Computed values

compound, case, functional, remark, Bader charge of Hf (ground state) [e], "Bader charge of Hf (with the core hole, counting its charge) [e]"
amorphous HfO2 with 6.7 OH per nm², "surface Hf atom (bonded to 6 O, and to Cl of the adsorbate; 3.1 Å below the adsorbate-free surface's top heavy atom) beside the adsorbed product of the step O-H* + ZrCl4 → O-ZrCl3* + HCl, coverage 0.84 per nm²", r2SCAN on r2SCAN+rVV10 geometries, "one small patch, and a learned potential made the glass; the product may have lower forms", 2.65, 2.79